First-principles data

* amorphous In-Ga-Zn oxide (In:Ga:Zn = 5:1:6), In atom (with a share of the trapped electrons; neighbours O at 2.07, 2.11, 2.16 and 2.29 Å; nearest metal Zn at 2.69 Å; 2.02 Å from the defect) at an O vacancy (charge 0; the missing O was bonded to 2 In and 2 Zn; nearest metals Zn at 1.7 Å, In at 1.8 Å, In at 2.0 Å, Zn at 2.4 Å and Zn at 3.1 Å): HSE06 ΔSCF on r2SCAN geometries (remark: not checked against measurements; a learned potential made the glass) core-level In 3d binding-energy shift (relative to its element's mean in the defect-free film) 0.09 eV
* SiO2 on Si(001) under 1.5% biaxial compression, Si dangling bond (backed by three Si, a model of the Pb1 centre) near the interface, 1.0 Å from interface 1 on the Si side: TASK (remark: one site in one model; one charge is only metastable; the same calculation in HSE06 failed its lab check) transition level above valence band of Si (+1/0) -0.28 eV
* one F atom replacing one O atom in a-InGaZnO4 cooled at a rate of 3 K ps⁻¹, averaged across sites, E_F at the CBM, relative to half the F2 and half the O2 energies: HSE06 (relaxed in HSE06) (remark: a learned potential made the glass; not checked against measurements; some sites trap no further electrons; some of its traps are shallow in r2SCAN, and may ionise in a larger cell) formation energy (charge -1) 0.65 eV
* the reaction cyclo[CH2CH2CH2CH2CHCH]* → cyclo[CH2CH2CH2CHCHCH]* + H* on Ru(10-15): harmonic transition-state theory on optB88-vdW//rev-vdW-DF2 (remark: the same calculation in rev-vdW-DF2 missed its lab check on barriers) log10 of the forward rate constant in s⁻¹ (200 °C) 12.9, log10 of the forward rate constant in s⁻¹ (300 °C) 12.9, log10 of the forward rate constant in s⁻¹ (400 °C) 13.0, log10 of the backward rate constant in s⁻¹ (300 °C, per site at unit coverages) 6.7, log10 of the reaction probability per collision from the gas (300 °C) 0.0
* Br atom loss from gaseous MoBr3 to form MoBr2: ωB97M-V//ωB97X-D3(BJ) (remark: not checked against measurements) bond dissociation energy at 0 K 3.19 eV
* beta-N4Si3 [P63/m], C on the N site, defect charge -1, N site with CN = 3, host d(N–Si) = 1.73–1.74 Å: r²SCAN (remark: such values missed their lab check; the frozen core may make Si's shifts 10 to 20% too large) initial-state Si 2p binding-energy shift from the perfect crystal (mean over 3 atoms 1.7 Å from the defect's centre) -1.40 eV, initial-state Si 2p binding-energy shift from the perfect crystal (one atom 3.0 Å from the defect's centre) -0.45 eV
* an isolated pair of neutral Be and Se atoms, lowest electronic state found, relative to the separate atoms: scalar-relativistic CCSD(T) (remark: not checked against measurements) interaction energy (0.35 Å apart) 813.5 eV, interaction energy (0.4 Å apart) 594.7 eV, interaction energy (0.45 Å apart) 435.6 eV, interaction energy (0.5 Å apart) 320.4 eV, interaction energy (0.6 Å apart) 180.1 eV, interaction energy (0.7 Å apart) 107.8 eV
* β-Ga2O3 [C2/m], complex of interstitial O and interstitial H, most stable geometry for each charge state: DD-r2SCAN (remark: not checked against measurements) lowest principal value of the elastic dipole (positive if it expands the crystal) (charge +1, Fermi level at the valence band top) 8.3 eV, middle principal value of the elastic dipole (positive if it expands the crystal) (charge +1, Fermi level at the valence band top) 11.8 eV, highest principal value of the elastic dipole (positive if it expands the crystal) (charge +1, Fermi level at the valence band top) 20.0 eV